Relaxed structures from a DFT study of these cases:
- WOCl4 adsorbed on a full inhibitor layer of butanethiol (bound by BuSH → C4H9S* + ½ H2; 6.1 per nm²) on bare W(110)
- the reaction WOCl4 → WOCl3* + Cl* at a full inhibitor layer of butanethiol (bound by BuSH → C4H9S* + ½ H2; 6.1 per nm²) on bare W(110)
- the reaction [C4H9S]* + WOCl4 → Cl* + [C4H9S]WOCl3 at a full inhibitor layer of butanethiol (bound by BuSH → C4H9S* + ½ H2; 6.1 per nm²) on bare W(110)
- WOCl4 adsorbed on a full inhibitor layer of butanethiol (bound by BuSH → C4H9S* + ½ H2; 6.1 per nm²), less one molecule per cell, on bare W(110)
- the reaction WOCl4 → WOCl3* + Cl* at a full inhibitor layer of butanethiol (bound by BuSH → C4H9S* + ½ H2; 6.1 per nm²), less one molecule per cell, on bare W(110)
- the reaction WOCl4 → WOCl4* (between the inhibitors) at a full inhibitor layer of butanethiol (bound by BuSH → C4H9S* + ½ H2; 6.1 per nm²), less one molecule per cell, on bare W(110)
- the reaction [C4H9S]* + WOCl4 → Cl* + [C4H9S]WOCl3 at a full inhibitor layer of butanethiol (bound by BuSH → C4H9S* + ½ H2; 6.1 per nm²), less one molecule per cell, on bare W(110)

They can include metastable forms and reference structures, such as a clean host or a free molecule. Learned potentials proposed many of the starting structures, and made any amorphous part.

A slab (C32Cl4H72OS8W85), relaxed in r2SCAN+rVV10 with the first 42 atoms held:
202
Lattice="12.9382 0 0 -5.9863 11.47 0 0 0 30" pbc="T T F"
W 3.862 0.273 6
W 11.586 0.819 6
W 6.373 1.365 6
W 1.159 1.912 6
W 8.883 2.458 6
W 3.669 3.004 6
W -1.545 3.55 6
W 6.179 4.096 6
W 0.965 4.643 6
W 8.69 5.189 6
W 3.476 5.735 6
W -1.738 6.281 6
W 5.986 6.827 6
W 0.772 7.374 6
W 8.497 7.92 6
W 3.283 8.466 6
W -1.931 9.012 6
W 5.793 9.558 6
W 0.579 10.104 6
W -4.635 10.651 6
W 3.09 11.197 6
W 0 0 8.235
W 7.724 0.546 8.235
W 2.51 1.092 8.235
W 10.235 1.639 8.235
W 5.021 2.185 8.235
W -0.193 2.731 8.235
W 7.531 3.277 8.235
W 2.317 3.823 8.235
W 10.042 4.37 8.235
W 4.828 4.916 8.235
W -0.386 5.462 8.235
W 7.338 6.008 8.235
W 2.124 6.554 8.235
W -3.09 7.101 8.235
W 4.635 7.647 8.235
W -0.579 8.193 8.235
W 7.145 8.739 8.235
W 1.931 9.285 8.235
W -3.283 9.832 8.235
W 4.441 10.378 8.235
W -0.772 10.924 8.235
W 6.374 1.358 10.438
W 8.849 2.471 10.432
W -4.618 10.65 10.43
W 3.853 0.269 10.454
W 11.578 0.824 10.464
W 1.144 1.898 10.491
W 3.652 3.008 10.47
W -1.543 3.553 10.48
W 6.158 4.092 10.455
W 0.959 4.644 10.529
W 8.689 5.178 10.454
W 3.476 5.743 10.493
W -1.717 6.293 10.498
W 5.988 6.816 10.455
W 0.783 7.371 10.508
W 8.518 7.928 10.465
W 3.283 8.462 10.487
W -1.932 9.012 10.469
W 5.792 9.563 10.505
W 0.568 10.099 10.459
W 3.1 11.209 10.454
W 7.7 0.54 12.65
W 2.557 1.072 12.633
W 10.125 1.663 12.558
W 5.038 2.183 12.636
W 4.819 4.911 12.637
W 7.315 5.972 12.611
W -3.128 7 12.617
W 7.194 8.712 12.61
W 1.921 9.352 12.615
W -0.741 10.972 12.627
W -0.253 2.652 12.716
W 7.522 3.263 12.655
W 2.325 3.755 12.658
W 10.024 4.397 12.687
W 4.687 7.596 12.717
W -3.23 9.793 12.732
W 4.474 10.447 12.684
W -5.847 11.352 12.715
W -0.399 5.339 12.758
W 2.191 6.562 12.811
W -0.54 8.234 12.774
O 0.399 6.836 13.939
S 11.49 0.761 14.273
S 4.068 3.391 14.479
S 6.372 7.295 14.481
S -2.417 8.306 14.48
Cl 3.796 9.101 14.607
S 0.635 10.715 14.635
S -4.197 11.282 14.562
S 8.888 3.386 14.667
S 0.222 3.981 14.698
W 1.432 8.32 15.018
Cl 2.632 6.266 15.437
H 6.486 1.386 15.65
H 6.074 9.313 15.742
H 7.61 5.113 15.8
H 3.145 1.261 15.93
H 1.461 1.773 15.933
H 4.933 5.148 15.921
H -1.412 5.187 15.932
H 5.873 3.64 16.023
C 4.868 4.066 16.035
C 8.533 4.584 16.047
C 6.501 8.348 16.017
H -3.78 9.405 16.039
C 6.704 0.404 16.078
C 11.763 0.735 16.093
C 2.122 0.914 16.067
H -1.695 3.444 16.141
C -0.934 4.228 16.139
H 9.349 5.305 16.055
H 7.564 8.478 16.191
C -2.911 8.778 16.217
H 6.441 11.354 16.242
H -0.621 1.652 16.293
H 7.739 0.375 16.418
H -2.078 9.418 16.506
H 9.785 1.38 16.625
Cl -0.201 7.601 16.618
H 4.06 11.121 16.798
H 4.725 0.233 16.882
C 10.516 0.628 16.935
H 4.741 7.534 16.94
H 3.002 3.853 17.079
Cl 2.344 9.228 17.122
H -2.487 6.909 17.221
H 8.747 7.32 17.176
C 5.791 7.714 17.191
C -0.236 11.464 17.181
H 7.604 3.109 17.318
C 4.067 3.67 17.26
H 0.68 5.035 17.277
C -3.188 7.739 17.289
H -0.179 10.38 17.326
H -4.863 10.898 17.285
C 1.924 0.172 17.38
H 4.18 2.594 17.438
C 8.44 3.819 17.356
C -0.113 4.292 17.41
H 6.242 6.74 17.407
H 9.341 3.211 17.488
H 0.385 3.332 17.58
H -3.159 11.074 17.608
H 5.384 9.562 18.183
H 4.294 5.51 18.323
C 10.908 0.822 18.402
H 0.674 1.621 18.351
H 6.068 1.767 18.376
H 7.436 5.397 18.425
C 5.867 8.609 18.423
C 6.103 0.677 18.497
H 11.27 1.847 18.545
C 4.512 4.452 18.492
H -1.356 5.668 18.467
H 11.759 0.172 18.627
C 1.593 1.073 18.567
H 5.599 4.372 18.597
C -0.944 4.669 18.63
C 8.304 4.743 18.557
H 9.172 5.4 18.577
C -3.046 8.438 18.648
H 6.918 8.832 18.648
H 7.136 0.422 18.737
H 2.374 1.828 18.692
H -1.8 3.991 18.728
H -2.018 8.809 18.721
H -3.692 9.319 18.652
H 8.948 1.215 19.221
H 3.416 10.981 19.24
H 4.16 0.521 19.437
C 9.779 0.527 19.375
H 4.133 7.809 19.434
C 5.197 0.254 19.642
C 5.19 7.994 19.639
H 2.755 4.044 19.691
C 3.842 3.984 19.775
H 0.699 5.372 19.846
H -0.743 10.642 19.789
H -5.375 11.018 19.761
C 1.407 0.292 19.862
H 7.348 3.317 19.892
C 8.199 4.004 19.883
C -0.128 4.661 19.914
H 5.655 7.041 19.908
H 8.529 7.247 19.854
C -3.377 7.604 19.877
H 4.105 2.948 20.002
H -2.723 6.735 19.97
H 9.099 3.415 20.074
H 0.296 3.671 20.105
H -3.671 11.228 20.148
H 10.113 0.636 20.409
H 5.255 8.654 20.506
H 5.484 0.734 20.581
H 4.144 4.598 20.626
H 1.137 0.956 20.685
H 8.075 4.7 20.715
H -0.735 4.935 20.779
H -3.256 8.206 20.781

A slab (C32Cl4H72OS8W85), relaxed in r2SCAN+rVV10 with the first 42 atoms held:
202
Lattice="12.9382 0 0 -5.9863 11.47 0 0 0 30" pbc="T T F"
W 3.862 0.273 6
W 11.586 0.819 6
W 6.373 1.365 6
W 1.159 1.912 6
W 8.883 2.458 6
W 3.669 3.004 6
W -1.545 3.55 6
W 6.179 4.096 6
W 0.965 4.643 6
W 8.69 5.189 6
W 3.476 5.735 6
W -1.738 6.281 6
W 5.986 6.827 6
W 0.772 7.374 6
W 8.497 7.92 6
W 3.283 8.466 6
W -1.931 9.012 6
W 5.793 9.558 6
W 0.579 10.104 6
W -4.635 10.651 6
W 3.09 11.197 6
W 0 0 8.235
W 7.724 0.546 8.235
W 2.51 1.092 8.235
W 10.235 1.639 8.235
W 5.021 2.185 8.235
W -0.193 2.731 8.235
W 7.531 3.277 8.235
W 2.317 3.823 8.235
W 10.042 4.37 8.235
W 4.828 4.916 8.235
W -0.386 5.462 8.235
W 7.338 6.008 8.235
W 2.124 6.554 8.235
W -3.09 7.101 8.235
W 4.635 7.647 8.235
W -0.579 8.193 8.235
W 7.145 8.739 8.235
W 1.931 9.285 8.235
W -3.283 9.832 8.235
W 4.441 10.378 8.235
W -0.772 10.924 8.235
W 6.374 1.355 10.425
W 8.847 2.47 10.416
W 8.698 5.18 10.433
W -4.6 10.653 10.421
W 3.857 0.271 10.456
W 11.575 0.827 10.467
W 1.152 1.9 10.487
W 3.658 3.012 10.466
W -1.547 3.549 10.48
W 6.149 4.109 10.456
W 0.951 4.646 10.515
W 3.481 5.753 10.515
W -1.726 6.297 10.497
W 5.972 6.827 10.493
W 0.787 7.374 10.508
W 8.505 7.927 10.474
W 3.297 8.466 10.489
W -1.929 9.006 10.462
W 5.793 9.573 10.506
W 0.572 10.101 10.457
W 3.095 11.215 10.455
W 10.082 1.69 12.576
W 5.066 2.174 12.63
W 7.514 3.226 12.591
W 2.305 3.756 12.625
W 7.324 6.017 12.626
W 7.191 8.766 12.598
W 1.993 9.343 12.637
W -0.729 10.952 12.616
W 7.712 0.516 12.663
W 2.602 1.083 12.676
W -0.25 2.668 12.705
W 10.015 4.412 12.668
W 4.784 4.842 12.718
W -3.174 7.004 12.655
W -0.532 8.229 12.739
W -3.205 9.802 12.726
W 4.517 10.455 12.719
W -5.771 11.412 12.659
W -0.405 5.322 12.765
W 2.21 6.587 12.821
W 4.654 7.673 12.812
O 0.323 6.809 13.942
S 11.587 0.86 14.2
S 5.829 6.243 14.436
S 3.913 3.205 14.482
S 8.928 3.179 14.541
S -2.409 8.28 14.477
S -4.209 11.197 14.537
S 0.665 10.621 14.578
S 0.195 3.966 14.729
Cl 5.368 9.194 14.675
W 1.443 8.239 14.916
Cl 2.535 6.147 15.448
H 6.531 1.277 15.621
H 7.403 4.448 15.755
H 6.96 7.734 15.831
H -1.459 5.203 15.927
C 6.764 0.295 16.041
C 11.811 0.777 16.017
H 3.173 0.992 15.996
H 1.529 1.627 15.98
C 8.422 4.185 16.026
H 9.043 5.081 16.022
H -4.023 9.108 15.97
C 2.125 0.72 16.098
H -1.784 3.464 16.1
C -1.006 4.23 16.129
C 6.4 6.846 16.128
H 6.463 11.374 16.149
C 4.533 3.687 16.218
H 4.602 4.77 16.166
C -3.063 8.639 16.183
H -0.562 1.677 16.26
H 5.538 3.258 16.27
H 7.802 0.269 16.373
H 7.119 6.09 16.418
H 9.851 1.457 16.549
H -2.356 9.397 16.521
H 4.055 11.186 16.537
Cl 2.762 9.222 16.598
Cl -0.113 7.773 16.745
C 10.536 0.649 16.806
H 4.425 7.391 16.823
H -1.206 11.427 16.775
H 2.601 3.408 17.117
H -2.449 6.777 17.106
H 8.753 7.066 17.11
C -0.175 11.323 17.133
C 5.403 7.129 17.224
C -3.212 7.544 17.225
H -4.927 10.665 17.209
H 7.828 2.56 17.305
H 0.613 4.942 17.328
H -0.02 10.259 17.334
C 3.654 3.265 17.378
C 8.452 3.459 17.352
C -0.224 4.244 17.431
C -4.146 11.417 17.379
H 3.798 2.204 17.591
H 9.466 3.127 17.586
H 0.211 3.255 17.615
H 5.827 9.205 17.554
H -3.255 10.852 17.654
H 5.269 6.232 17.831
C 5.888 8.269 18.122
H 6.964 4.74 18.233
C 10.861 0.654 18.3
H 0.517 1.36 18.311
H 5.811 1.698 18.271
C 6.001 0.63 18.431
H 6.945 8.124 18.377
C 7.973 4.384 18.467
H 3.638 5.113 18.461
H 8.613 5.267 18.471
H -1.379 5.702 18.468
H 5.643 11.367 18.492
C 1.421 0.805 18.567
H 11.308 1.618 18.575
C 3.979 4.087 18.629
C -1.072 4.666 18.625
C -3.102 8.191 18.613
H -3.754 9.067 18.638
H 7.047 0.546 18.731
H -1.99 4.068 18.667
H -2.078 8.566 18.722
H 2.185 1.552 18.774
H 5.066 4.135 18.754
H 3.189 10.909 18.907
H 8.922 1.178 19.088
C 9.656 0.38 19.183
H 3.999 8.482 19.153
H 4.06 0.205 19.302
C 5.058 8.37 19.394
C 5.118 0.101 19.552
H -5.54 10.649 19.633
H -0.672 10.51 19.724
H 2.277 3.499 19.842
C 7.983 3.746 19.848
H -2.864 6.401 19.844
H 8.422 7.015 19.775
C -3.464 7.311 19.802
C -4.812 11.444 19.82
H 7.319 2.879 19.893
C 3.364 3.549 19.913
C -0.33 4.554 19.948
H 0.572 5.17 19.938
H 5.17 7.467 20.001
H 5.358 9.223 20.008
H 3.735 2.548 20.142
H 8.988 3.408 20.117
H -0.029 3.52 20.143
H 9.944 0.32 20.235
H -3.894 10.967 20.169
H 5.293 0.633 20.49
H 0.791 0.593 20.634
H 7.658 4.456 20.611
H -3.304 7.856 20.735
H 3.609 4.196 20.759
H -0.95 4.882 20.785

A slab (C28ClH63S7W84), relaxed in r2SCAN+rVV10 with the first 42 atoms held:
183
Lattice="12.9382 0 0 -5.9863 11.47 0 0 0 30" pbc="T T F"
W 3.862 0.273 6
W 11.586 0.819 6
W 6.373 1.365 6
W 1.159 1.912 6
W 8.883 2.458 6
W 3.669 3.004 6
W -1.545 3.55 6
W 6.179 4.096 6
W 0.965 4.643 6
W 8.69 5.189 6
W 3.476 5.735 6
W -1.738 6.281 6
W 5.986 6.827 6
W 0.772 7.374 6
W 8.497 7.92 6
W 3.283 8.466 6
W -1.931 9.012 6
W 5.793 9.558 6
W 0.579 10.104 6
W -4.635 10.651 6
W 3.09 11.197 6
W 0 0 8.235
W 7.724 0.546 8.235
W 2.51 1.092 8.235
W 10.235 1.639 8.235
W 5.021 2.185 8.235
W -0.193 2.731 8.235
W 7.531 3.277 8.235
W 2.317 3.823 8.235
W 10.042 4.37 8.235
W 4.828 4.916 8.235
W -0.386 5.462 8.235
W 7.338 6.008 8.235
W 2.124 6.554 8.235
W -3.09 7.101 8.235
W 4.635 7.647 8.235
W -0.579 8.193 8.235
W 7.145 8.739 8.235
W 1.931 9.285 8.235
W -3.283 9.832 8.235
W 4.441 10.378 8.235
W -0.772 10.924 8.235
W 8.859 2.478 10.445
W 3.281 8.461 10.444
W 3.865 0.276 10.463
W 11.59 0.825 10.47
W 6.384 1.361 10.452
W 1.163 1.905 10.518
W 3.674 2.99 10.463
W -1.538 3.547 10.473
W 6.17 4.095 10.476
W 0.952 4.637 10.488
W 8.69 5.183 10.466
W 3.468 5.718 10.504
W -1.752 6.292 10.458
W 5.983 6.819 10.469
W 0.771 7.379 10.494
W 8.482 7.92 10.45
W -1.915 8.996 10.475
W 5.788 9.566 10.492
W 0.574 10.09 10.471
W -4.624 10.637 10.455
W 3.093 11.198 10.466
W 7.768 0.577 12.601
W 10.215 1.616 12.58
W 4.846 4.897 12.636
W -0.415 5.415 12.616
W 7.332 6.015 12.637
W 7.134 8.72 12.644
W 1.945 9.301 12.65
W -3.311 9.802 12.614
W 4.404 10.341 12.643
W -0.743 10.955 12.62
W 2.52 1.058 12.658
W 5.052 2.135 12.656
W -0.189 2.739 12.711
W 7.565 3.275 12.695
W 10.052 4.388 12.679
W 2.171 6.623 12.669
W -3.08 7.102 12.663
W 4.607 7.628 12.68
W -0.609 8.196 12.742
W 6.955 11.403 12.749
W 2.323 3.751 12.782
S 11.719 1.271 14.382
S 1.225 5.253 14.368
S 4.05 3.361 14.498
S 6.222 7.286 14.477
S -4.227 11.03 14.519
Cl 0.386 9.733 14.593
S -1.79 7.151 14.727
S 8.907 3.604 14.759
H 8.757 5.934 15.43
H 9.235 0.53 15.595
H -2.024 9.409 15.653
H 6.612 9.371 15.653
H 2.006 1.589 15.825
H 5.666 4.569 15.798
H 4.095 5.386 15.835
H 3.466 0.582 15.877
C 4.596 4.42 15.942
C 8.509 4.993 15.926
C 2.377 0.572 15.974
C 6.672 8.326 15.971
H 4.301 10.644 15.959
H 7.432 4.971 16.1
C -2.157 8.404 16.056
C 11.205 1.111 16.156
C 1.106 5.313 16.201
H 7.711 8.081 16.198
C 10.016 0.188 16.285
H -0.702 4.186 16.34
H -3.214 8.278 16.302
H 10.954 2.133 16.447
H 0.631 6.277 16.395
H 0.75 3.211 16.47
H 2.13 5.338 16.578
H 12.082 0.771 16.71
C 0.304 4.166 16.774
H 4.706 8.218 16.814
H 10.338 4.899 17.039
H -0.219 8.26 16.958
C 5.741 8.021 17.123
C 4.276 3.701 17.237
C 9.261 4.833 17.232
H 1.425 11.157 17.16
H 4.821 2.75 17.262
H 3.211 3.441 17.259
C -1.267 8.129 17.254
H -3.734 10.393 17.343
H -5.177 11.372 17.281
C -4.083 11.428 17.276
H 5.795 6.954 17.366
H 2.426 9.739 17.449
H -1.378 7.077 17.549
H 9.075 3.833 17.646
C 9.456 0.155 17.704
C 2.221 10.757 17.794
H 9.075 6.884 17.852
H 9.216 1.179 18.015
H 6.031 9.912 18.1
H -1.437 10.068 18.168
C 0.247 4.259 18.297
C 8.864 5.89 18.26
H 2.041 1.782 18.405
H 5.683 4.8 18.438
H 4.063 5.469 18.445
H 7.779 5.853 18.416
C 6.077 8.848 18.36
H 4.232 11.262 18.403
C 2.371 0.741 18.498
H 3.466 0.774 18.515
C 4.622 4.526 18.473
C -1.556 9.017 18.458
H -1.628 3.215 18.612
H -0.152 5.24 18.58
H -0.21 2.17 18.669
H 1.269 4.229 18.694
H 7.116 8.653 18.654
H -2.605 8.894 18.754
H 1.846 10.701 18.818
C -0.588 3.159 18.939
H 4.103 8.754 19.25
H 0.403 8.806 19.358
H -2.274 5.755 19.458
C 5.143 8.557 19.526
C 9.581 5.719 19.592
C -0.648 8.7 19.639
H 0.753 0.125 19.804
C 1.846 0.15 19.799
H 4.899 2.854 19.826
H 3.268 3.518 19.837
C 4.327 3.782 19.768
H 5.211 7.509 19.828
H -3.787 10.596 19.934
H -0.576 3.235 20.028
H 9.341 4.755 20.047
H -0.797 7.672 19.979
H 9.307 6.503 20.301
H 5.38 9.173 20.396
H -0.838 9.362 20.485
H 4.576 4.387 20.642
H 2.17 0.733 20.664
